Calculated properties

## chromium vanadate (I41md)
revTPSS results
net magnetic moment: 0.50 μB/atom

## Bi2FeO6Ru (P4/mmm)
DFT-HSE06 results
net magnetic moment: 0.63 μB/atom

## Co3Mn3Sn2 (P4mm), +2.25% [100] uniaxial strain
DFT-PBEsol results
remark: not the ground state
net magnetic moment: 1.35 μB/atom

## copper cobaltite (R3m), +3% [0001] uniaxial strain
DFT-PBEsol results
net magnetic moment: 0.15 μB/atom

## CuGdLaO4 (Cmcm)
DFT-r2SCAN results
net magnetic moment: 1.00 μB/atom

## Co3GaGeMn3 (P4mm), +2% [001] uniaxial strain
DFT-PBEsol results
net magnetic moment: 1.18 μB/atom

## Fe2RhCo (Cmmm), +1.5% biaxial strain in the (100) plane, other dimensions held
DFT-PBEsol results
net magnetic moment: 2.12 μB/atom

## Mn3Sn2V3 (Pm), -2% [010] uniaxial strain
DFT-PBEsol results
net magnetic moment: 0.45 μB/atom